DFT results

PBEsol+DMFT gives a (100)-oriented surface of F₆FeY in C2/m, no. 12 (slab thickness = 13.1 Å) a maximum PM-phase persistent d-shell moment of 4.818 μ_B and a largest instantaneous d-electron local moment of 4.835 μ_B.
SCAN0 gives rhenium incorporated on the hafnium sublattice in cotunnite HfO₂ (1/8 substitution) a calculated largest gap near EF of 3.825 eV, a calculated energy separation between the highest filled and lowest empty states of 3.825 eV, a M_tot per cell of 3 μ_B and a largest local magnetic moment (spin contribution) of 2.644 μ_B. In the lab, undoped HfO2 (monoclinic, P21/c) shows a band gap of 5.8 eV.